Simulation summary

Crystal & Symmetry & Functional & Refractive index extrapolated to infinite wavelength & Optical permittivity ε$_{opt}$ & Refractive index at 589 nm & Optical birefringence (λ → ∞) & Double refraction for 589 nm light & Abbe number \\
\hline
KNaTa$_{2}$O$_{6}$ & P4/mmm & r²SCAN shifted to the HSE06 gap & 2.08 & 4.33 & 2.15 & 0.000 & 0.000 & 23 \\